DFT results

Within r²SCAN shifted to the HSE06 gap, Cr2ScAgO8 (I-4m2, No. 119) is found to have a computed absorption onset energy minus bandgap of 0.44 eV, a lowest photon energy with direct absorption coefficient α_dir ≥ 10 μm⁻¹ of 2.54 eV, a direct-transition absorption coefficient α(589 nm) of 0.47 per μm and an ideal PCE at 0.5 μm absorber thickness (direct transitions only) of 14.9 %. MoO2 (R3m, No. 160) was studied in r²SCAN+U+rVV10 shifted to the HSE06 gap, where its computed absorption onset energy minus bandgap equals 1.12 eV, its lowest photon energy with direct absorption coefficient α_dir ≥ 10 μm⁻¹ equals 2.54 eV, its direct-transition absorption coefficient α(589 nm) equals 0.00 per μm and its ideal PCE at 0.5 μm absorber thickness (direct transitions only) equals 7.1 %. In3AsO7 (C222_1, No. 20) was studied in r²SCAN shifted to the HSE06 gap, where its computed absorption onset energy minus bandgap equals 1.11 eV, its lowest photon energy with direct absorption coefficient α_dir ≥ 10 μm⁻¹ equals 4.31 eV, its direct-transition absorption coefficient α(589 nm) equals 0.00 per μm and its ideal PCE at 0.5 μm absorber thickness (direct transitions only) equals 1.9 %. Within r²SCAN+rVV10 shifted to the HSE06 gap, NpLaCs2S4 (P-3m1, No. 164) is found to have a computed absorption onset energy minus bandgap of 0.12 eV, a lowest photon energy with direct absorption coefficient α_dir ≥ 10 μm⁻¹ of 2.12 eV, a direct-transition absorption coefficient α(589 nm) of 8.7 per μm and an ideal PCE at 0.5 μm absorber thickness (direct transitions only) of 27.8 %. NaPuP2O8 (C2/m, No. 12) was studied in r²SCAN shifted to the HSE06 gap, where its computed absorption onset energy minus bandgap equals 0.14 eV, its lowest photon energy with direct absorption coefficient α_dir ≥ 10 μm⁻¹ equals 2.73 eV, its direct-transition absorption coefficient α(589 nm) equals 4.7 per μm and its ideal PCE at 0.5 μm absorber thickness (direct transitions only) equals 19.6 %. Within r²SCAN+rVV10 shifted to the HSE06 gap, CuC5NH5Cl3 (P-1, No. 2) is found to have a computed absorption onset energy minus bandgap of 0.00 eV, a lowest photon energy with direct absorption coefficient α_dir ≥ 10 μm⁻¹ of 2.71 eV, a direct-transition absorption coefficient α(589 nm) of 0.00 per μm and an ideal PCE at 0.5 μm absorber thickness (direct transitions only) of 6.7 %. Within r²SCAN shifted to the HSE06 gap, AlGa2ScS6 (C2/c, No. 15) is found to have a computed absorption onset energy minus bandgap of 0.35 eV, a lowest photon energy with direct absorption coefficient α_dir ≥ 10 μm⁻¹ of 3.63 eV, a direct-transition absorption coefficient α(589 nm) of 0.00 per μm and an ideal PCE at 0.5 μm absorber thickness (direct transitions only) of 8.3 %. Within r²SCAN shifted to the HSE06 gap, LaLi3P2 (P-3m1, No. 164) is found to have a computed absorption onset energy minus bandgap of 0.44 eV, a lowest photon energy with direct absorption coefficient α_dir ≥ 10 μm⁻¹ of 1.71 eV, a direct-transition absorption coefficient α(589 nm) of 19 per μm and an ideal PCE at 0.5 μm absorber thickness (direct transitions only) of 19.9 %. Pb3O5 (Cmce, No. 64) was studied in r²SCAN shifted to the HSE06 gap, where its computed absorption onset energy minus bandgap equals 0.27 eV, its lowest photon energy with direct absorption coefficient α_dir ≥ 10 μm⁻¹ equals 2.48 eV, its direct-transition absorption coefficient α(589 nm) equals 0.046 per μm and its ideal PCE at 0.5 μm absorber thickness (direct transitions only) equals 15.9 %. PbRbCsS2 (C2/m, No. 12) was studied in r²SCAN+rVV10 shifted to the HSE06 gap, where its computed absorption onset energy minus bandgap equals 0.31 eV, its lowest photon energy with direct absorption coefficient α_dir ≥ 10 μm⁻¹ equals 3.52 eV, its direct-transition absorption coefficient α(589 nm) equals 4.0 per μm and its ideal PCE at 0.5 μm absorber thickness (direct transitions only) equals 19.8 %. WBaN3 (P2, No. 3) was studied in r²SCAN shifted to the HSE06 gap, where its computed absorption onset energy minus bandgap equals 0.37 eV, its lowest photon energy with direct absorption coefficient α_dir ≥ 10 μm⁻¹ equals 2.20 eV, its direct-transition absorption coefficient α(589 nm) equals 0.71 per μm and its ideal PCE at 0.5 μm absorber thickness (direct transitions only) equals 16.1 %. Within r²SCAN shifted to the HSE06 gap, ZrYbSi2O7 (C2, No. 5) is found to have a computed absorption onset energy minus bandgap of 0.06 eV, a lowest photon energy with direct absorption coefficient α_dir ≥ 10 μm⁻¹ of 2.18 eV, a direct-transition absorption coefficient α(589 nm) of 3.7 per μm and an ideal PCE at 0.5 μm absorber thickness (direct transitions only) of 19.4 %. Within r²SCAN+rVV10 shifted to the HSE06 gap, CuSr2O2ICl (I4mm, No. 107) is found to have a computed absorption onset energy minus bandgap of 0.01 eV, a lowest photon energy with direct absorption coefficient α_dir ≥ 10 μm⁻¹ of 2.80 eV, a direct-transition absorption coefficient α(589 nm) of 0.00 per μm and an ideal PCE at 0.5 μm absorber thickness (direct transitions only) of 9.0 %. In2GeS4 (Pnma, No. 62) was studied in r²SCAN shifted to the HSE06 gap, where its computed absorption onset energy minus bandgap equals 0.70 eV, its lowest photon energy with direct absorption coefficient α_dir ≥ 10 μm⁻¹ equals 3.06 eV, its direct-transition absorption coefficient α(589 nm) equals 3.1 per μm and its ideal PCE at 0.5 μm absorber thickness (direct transitions only) equals 19.5 %. Within r²SCAN shifted to the HSE06 gap, AmBaO3 (C2/c, No. 15) is found to have a computed absorption onset energy minus bandgap of 0.23 eV, a lowest photon energy with direct absorption coefficient α_dir ≥ 10 μm⁻¹ of 2.76 eV, a direct-transition absorption coefficient α(589 nm) of 0.00 per μm and an ideal PCE at 0.5 μm absorber thickness (direct transitions only) of 7.6 %. Within r²SCAN+U shifted to the HSE06 gap, AlCoLi4O6 (C2, No. 5) is found to have a computed absorption onset energy minus bandgap of 0.04 eV, a lowest photon energy with direct absorption coefficient α_dir ≥ 10 μm⁻¹ of 2.35 eV, a direct-transition absorption coefficient α(589 nm) of 0.00 per μm and an ideal PCE at 0.5 μm absorber thickness (direct transitions only) of 18.7 %. Within r²SCAN shifted to the HSE06 gap, Ag2SiF8 (C2/m) is found to have a computed absorption onset energy minus bandgap of 0.15 eV, a lowest photon energy with direct absorption coefficient α_dir ≥ 10 μm⁻¹ of 2.78 eV, a direct-transition absorption coefficient α(589 nm) of 0.00 per μm and an ideal PCE at 0.5 μm absorber thickness (direct transitions only) of 8.2 %. Within r²SCAN shifted to the HSE06 gap, In2Ra3O6 (I4/mmm, No. 139) is found to have a computed absorption onset energy minus bandgap of 0.65 eV, a lowest photon energy with direct absorption coefficient α_dir ≥ 10 μm⁻¹ of 4.05 eV, a direct-transition absorption coefficient α(589 nm) of 0.00 per μm and an ideal PCE at 0.5 μm absorber thickness (direct transitions only) of 8.7 %. HgZnO2 (R-3m) was studied in r²SCAN shifted to the HSE06 gap, where its computed absorption onset energy minus bandgap equals 0.74 eV, its lowest photon energy with direct absorption coefficient α_dir ≥ 10 μm⁻¹ equals 3.93 eV, its direct-transition absorption coefficient α(589 nm) equals 0.00 per μm and its ideal PCE at 0.5 μm absorber thickness (direct transitions only) equals 6.4 %. Within r²SCAN+rVV10 shifted to the HSE06 gap, Cs2AcPuS4 (P2/m) is found to have a computed absorption onset energy minus bandgap of 0.45 eV, a lowest photon energy with direct absorption coefficient α_dir ≥ 10 μm⁻¹ of 4.11 eV, a direct-transition absorption coefficient α(589 nm) of 0.00 per μm and an ideal PCE at 0.5 μm absorber thickness (direct transitions only) of 8.5 %. AuBiO3 (Pnma, No. 62) was studied in r²SCAN+rVV10 shifted to the HSE06 gap, where its computed absorption onset energy minus bandgap equals 0.13 eV, its lowest photon energy with direct absorption coefficient α_dir ≥ 10 μm⁻¹ equals 3.27 eV, its direct-transition absorption coefficient α(589 nm) equals 0.42 per μm and its ideal PCE at 0.5 μm absorber thickness (direct transitions only) equals 18.3 %. Within r²SCAN+U shifted to the HSE06 gap, IrFe2Sr3O9 (P-3m1, No. 164) is found to have a computed absorption onset energy minus bandgap of 0.39 eV, a lowest photon energy with direct absorption coefficient α_dir ≥ 10 μm⁻¹ of 2.30 eV, a direct-transition absorption coefficient α(589 nm) of 4.2 per μm and an ideal PCE at 0.5 μm absorber thickness (direct transitions only) of 18.3 %. Within r²SCAN+rVV10 shifted to the HSE06 gap, BaCu2Te2 (I4/mmm) is found to have a computed absorption onset energy minus bandgap of 0.13 eV, a lowest photon energy with direct absorption coefficient α_dir ≥ 10 μm⁻¹ of 2.04 eV, a direct-transition absorption coefficient α(589 nm) of 12 per μm and an ideal PCE at 0.5 μm absorber thickness (direct transitions only) of 23.0 %. BiCe2Tl3Se6 (C2/m, No. 12) was studied in r²SCAN+rVV10 shifted to the HSE06 gap, where its computed absorption onset energy minus bandgap equals 2.01 eV, its lowest photon energy with direct absorption coefficient α_dir ≥ 10 μm⁻¹ equals 3.74 eV, its direct-transition absorption coefficient α(589 nm) equals 0.00 per μm and its ideal PCE at 0.5 μm absorber thickness (direct transitions only) equals 3.0 %. Within r²SCAN+rVV10 shifted to the HSE06 gap, NpCaBa2S6 (P2_1/c, No. 14) is found to have a computed absorption onset energy minus bandgap of 0.10 eV, a lowest photon energy with direct absorption coefficient α_dir ≥ 10 μm⁻¹ of 1.92 eV, a direct-transition absorption coefficient α(589 nm) of 22 per μm and an ideal PCE at 0.5 μm absorber thickness (direct transitions only) of 26.7 %. Within r²SCAN shifted to the HSE06 gap, Bi4Pt4Hf3 (I-42m, No. 121) is found to have a computed absorption onset energy minus bandgap of 0.28 eV, a lowest photon energy with direct absorption coefficient α_dir ≥ 10 μm⁻¹ of 1.31 eV, a direct-transition absorption coefficient α(589 nm) of 34 per μm and an ideal PCE at 0.5 μm absorber thickness (direct transitions only) of 12.8 %. Within r²SCAN shifted to the HSE06 gap, PaMn2Li3Se6 (C2/m, No. 12) is found to have a computed absorption onset energy minus bandgap of 0.26 eV, a lowest photon energy with direct absorption coefficient α_dir ≥ 10 μm⁻¹ of 2.62 eV, a direct-transition absorption coefficient α(589 nm) of 0.00 per μm and an ideal PCE at 0.5 μm absorber thickness (direct transitions only) of 13.2 %. Within r²SCAN+rVV10 shifted to the HSE06 gap, AgBaAsTe3 (P2_1/m, No. 11) is found to have a computed absorption onset energy minus bandgap of 0.81 eV, a lowest photon energy with direct absorption coefficient α_dir ≥ 10 μm⁻¹ of 1.87 eV, a direct-transition absorption coefficient α(589 nm) of 24 per μm and an ideal PCE at 0.5 μm absorber thickness (direct transitions only) of 12.0 %. TiAg2RbF8 (P-1, No. 2) was studied in r²SCAN shifted to the HSE06 gap, where its computed absorption onset energy minus bandgap equals 0.04 eV, its lowest photon energy with direct absorption coefficient α_dir ≥ 10 μm⁻¹ equals 1.17 eV, its direct-transition absorption coefficient α(589 nm) equals 0.73 per μm and its ideal PCE at 0.5 μm absorber thickness (direct transitions only) equals 15.7 %. Cs3TeSe (P-6, No. 174) was studied in r²SCAN+rVV10 shifted to the HSE06 gap, where its computed absorption onset energy minus bandgap equals 1.46 eV, its lowest photon energy with direct absorption coefficient α_dir ≥ 10 μm⁻¹ equals 3.83 eV, its direct-transition absorption coefficient α(589 nm) equals 0.00 per μm and its ideal PCE at 0.5 μm absorber thickness (direct transitions only) equals 6.3 %. Within r²SCAN+U+rVV10 shifted to the HSE06 gap, WCs3Cl7 (P4/mbm, No. 127) is found to have a computed absorption onset energy minus bandgap of 1.35 eV, a lowest photon energy with direct absorption coefficient α_dir ≥ 10 μm⁻¹ of 3.93 eV, a direct-transition absorption coefficient α(589 nm) of 0.045 per μm and an ideal PCE at 0.5 μm absorber thickness (direct transitions only) of 4.1 %. NiCo3Cr8S16 (R3m) was studied in r²SCAN shifted to the HSE06 gap, where its computed absorption onset energy minus bandgap equals 0.25 eV, its lowest photon energy with direct absorption coefficient α_dir ≥ 10 μm⁻¹ equals 2.35 eV, its direct-transition absorption coefficient α(589 nm) equals 3.9 per μm and its ideal PCE at 0.5 μm absorber thickness (direct transitions only) equals 20.5 %.